compound, symmetry, case, functional, theoretical energy band gap [eV]
InYAl2N4, Pmm2, -, HSE06@PBE, 1.47
Hf3ZrO8, Amm2, -2% uniaxial strain parallel to [001], DFT (PBEsol), 4.19
Na6AsPSe8, P-4, +1.5% biaxial strain in the (001) plane, DFT (PBEsol), 0.62
TaCr4CN4, P3m1, -, DFT (PBE), 0.00